| Compound | Case | Method | Remark | Result |
|---|---|---|---|---|
| the reaction Hf(HF)(NH)F2* → Hf(NH)F2* + HF* on Hf/N-terminated HfN(100) | - | harmonic transition-state theory on RPBE//rev-vdW-DF2 | freeing the products takes more than this barrier; no saddle, as the path falls straight to the products; a reactant or product has no intact minimum | log10 of the forward rate constant in s⁻¹ (200 °C) 13.0; log10 of the forward rate constant in s⁻¹ (300 °C) 13.1; log10 of the forward rate constant in s⁻¹ (400 °C) 13.1 |
| the reaction CCHNH2* → CCHNH* + H* on Co/Si-terminated CoSi2(110) | - | harmonic transition-state theory on RPBE//rev-vdW-DF2 | - | log10 of the forward rate constant in s⁻¹ (200 °C) -0.1; log10 of the forward rate constant in s⁻¹ (300 °C) 2.0; log10 of the forward rate constant in s⁻¹ (400 °C) 3.4; log10 of the backward rate constant in s⁻¹ (300 °C, per site at unit coverages) 4.7 |
| loss of one Cl atom from adsorbed RhCl(PF₃)₂ to the Rh(111) surface, leaving Rh(PF₃)₂* and Cl*, at a boron precoverage of 23.5 atoms per nm² | A = 1.57 nm² | harmonic transition-state theory on rev-vdW-DF2 | this method missed its lab check on clean surfaces' barriers; the surface itself rearranges; a bond is so stretched that an adsorbate may be little more than its pieces; the layer rearranges into a higher form than its reference, and a lower one may exist; it may split as it lands; the layer has a lower arrangement that the search missed; the search may have missed a lower arrangement of the layer; no saddle, and the path may rise further; may be too fast, as any rise to the separated fragments isn't counted | log10 of the forward rate constant in s⁻¹ (200 °C) 10.4; log10 of the forward rate constant in s⁻¹ (300 °C) 10.7; log10 of the forward rate constant in s⁻¹ (400 °C) 10.9 |
| reaction TiCp2* → Ti(Cp)* + (Cp)* on Si/Ti-terminated C54-TiSi2(131) (axes a < b < c) | - | harmonic transition-state theory on RPBE//rev-vdW-DF2 | an adsorbate's ring lies on the surface, and has nearly left its metal | log10 of the forward rate constant in s⁻¹ (200 °C) 6.2; log10 of the forward rate constant in s⁻¹ (300 °C) 7.4; log10 of the forward rate constant in s⁻¹ (400 °C) 8.2 |
| the reaction Al(CH3)2Cl* → Al(CH3)Cl* + CH3* on Al/Sc-terminated Al3Sc(111) precovered with 4.3 N(CH3)2 per nm² | 1.16 nm² cell | harmonic transition-state theory on RPBE//rev-vdW-DF2 | the surface itself rearranges; the layer rearranges into a higher form than its reference, and a lower one may exist; an adsorbed state may be short-lived; the saddle has no imaginary mode on a rigid slab; may be too fast, as any rise to the separated fragments isn't counted; the reactant is unbound in this method, so this means little | log10 of the forward rate constant in s⁻¹ (200 °C) -18.8; log10 of the forward rate constant in s⁻¹ (300 °C) -13.5; log10 of the forward rate constant in s⁻¹ (400 °C) -9.7 |
| elementary step Cu(CH₃C(O)CHC(CH₂)O)* → Cu* + CH₃C(O)CHC(CH₂)O* on θ-CuAl₂(101) with Al/Cu termination | - | harmonic transition-state theory on rev-vdW-DF2 | this method missed its lab check on barriers; no saddle, as the path falls straight to the products | log10 of the forward rate constant in s⁻¹ (200 °C) 10.8; log10 of the forward rate constant in s⁻¹ (300 °C) 11.2; log10 of the forward rate constant in s⁻¹ (400 °C) 11.4; log10 of the backward rate constant in s⁻¹ (300 °C, per site at unit coverages) 8.0 |
| the reaction Ru(CH2CHCH2)2(cod)* → Ru(CH2CHCH2)(CH2CHCH)(cod)* + H* on Ru(0001) precovered with 10.1 H per nm² | 1.59 nm² cell, cod: 1,5-cyclooctadiene | harmonic transition-state theory on r²SCAN+rVV10//rev-vdW-DF2 | the same calculation in rev-vdW-DF2 missed its lab check on clean surfaces' barriers; the search may have missed a lower arrangement of the layer; the barrier may be too low, as DFT didn't follow the whole path; may be too fast, as any rise to the separated fragments isn't counted | log10 of the forward rate constant in s⁻¹ (200 °C) 11.5; log10 of the forward rate constant in s⁻¹ (300 °C) 11.6; log10 of the forward rate constant in s⁻¹ (400 °C) 11.7 |
| SiCl₂I₂_ads → SiCl₂I_ads + I_ads on silicon-terminated Mo₅Si₃(110) | - | harmonic transition-state theory on RPBE//rev-vdW-DF2 | DFT didn't follow the whole path; the reactant is unbound in this method, so this means little | log10 of the forward rate constant in s⁻¹ (200 °C) 10.5; log10 of the forward rate constant in s⁻¹ (300 °C) 10.9; log10 of the forward rate constant in s⁻¹ (400 °C) 11.1 |
| the reaction NO* → N* + O* on Al/Cu-terminated η2-CuAl(001) (axes b < c < a) | - | harmonic transition-state theory on optB88-vdW//rev-vdW-DF2 | the same calculation in rev-vdW-DF2 missed its lab check on barriers | log10 of the forward rate constant in s⁻¹ (200 °C) 11.9; log10 of the forward rate constant in s⁻¹ (300 °C) 12.1; log10 of the forward rate constant in s⁻¹ (400 °C) 12.2; log10 of the backward rate constant in s⁻¹ (300 °C, per site at unit coverages) -10.8 |
| SiH₃Cl* → SiH₃* + Cl* over RuSi(110) in the CsCl structure type, Ru/Si-terminated, carrying 2.1 TMM/nm² | 0.97 nm² cell, tmm: trimethylenemethane | harmonic transition-state theory on r²SCAN+rVV10//rev-vdW-DF2 | the same calculation in rev-vdW-DF2 missed its lab check on clean surfaces' barriers; it may split as it lands; the barrier may be too high, as the path starts above the reactants' lowest state; the path may rise further; only an estimate, as no saddle converged | log10 of the forward rate constant in s⁻¹ (200 °C) 4.1; log10 of the forward rate constant in s⁻¹ (300 °C) 5.6; log10 of the forward rate constant in s⁻¹ (400 °C) 6.6 |
| SiHCl₃(ads) → SiHCl₂(ads) + Cl(ads) on tetragonal MoSi₂(112) (Si termination, Si precoverage 16.9 nm⁻²) | A = 1.24 nm² | harmonic transition-state theory on r²SCAN+rVV10//rev-vdW-DF2 | the same calculation in rev-vdW-DF2 missed its lab check on clean surfaces' barriers; the surface itself rearranges; the layer rearranges into a lower form than its reference; the layer has a lower arrangement that the search missed; counts from the reactant's rearranged layer; the top may be too high, as its layer is in a higher form than the reactant's | log10 of the forward rate constant in s⁻¹ (200 °C) 4.9; log10 of the forward rate constant in s⁻¹ (300 °C) 6.1; log10 of the forward rate constant in s⁻¹ (400 °C) 7.0 |
| the reaction CH3C(CH3)NCHCH2* → CH3C(CH3)NCHCH* + H* on Al-terminated Ni2Al3(10-11) | - | harmonic transition-state theory on r²SCAN+rVV10//rev-vdW-DF2 | the same calculation in rev-vdW-DF2 missed its lab check on barriers | log10 of the forward rate constant in s⁻¹ (200 °C) -0.4; log10 of the forward rate constant in s⁻¹ (300 °C) 2.0; log10 of the forward rate constant in s⁻¹ (400 °C) 3.7; log10 of the backward rate constant in s⁻¹ (300 °C, per site at unit coverages) 3.2; log10 of the reaction probability per collision from the gas (300 °C) 0.0 |